DFT results

Ir(MeCp)(cod) adsorbed on Ir(111) precovered with 3.7 NH per nm², 1.61 nm² cell, cod: 1,5-cyclooctadiene
functional: rev-vdW-DF2
remark: the layer has a lower arrangement that the search missed; the search may have missed a lower arrangement of the layer
d_max(Ir-C) within the adsorbate: 2.29 Å
longest carbon-carbon bond length in the adsorbate: 1.54 Å